DFT results

- Hf3ZrO (hafnium zirconium oxide) [P1], P_O defect (next to 5 Hf and 1 Zr), substituted fraction x = 1/6: HSE density of states within about 0.4 eV of the Fermi energy 0.443 states/eV per atom
- intermetallic Mg14NiSn [Amm2], neutral Va_Mg defect (site 2 of 7), 32-atom supercell: HISS density of states within about 0.4 eV of the Fermi energy 0.316 states/eV per atom